{"compound": "TiRu₇O₁₆", "space_group": "Immm", "method": "r2SCAN", "bulk over shear modulus": 2.48, "longitudinal sound speed [km/s]": 7.78, "transverse sound speed [km/s]": 3.99, "mean sound speed [km/s]": 4.47, "Debye temperature [K]": 607, "minimum lattice thermal conductivity [W/(m K)]": 1.8}
{"compound": "Ge8Se7S", "space_group": "P-1", "method": "r2SCAN+rVV10", "bulk modulus [GPa]": 29}